{"compound": "NiPd2Zn", "space_group": "P4/mmm, no. 123", "method": "MACE-MPA-0 (machine-learned potential)", "remark": "without LO-TO splitting", "maximum zone-center phonon frequency (no LO-TO splitting) [cm-1]": 209}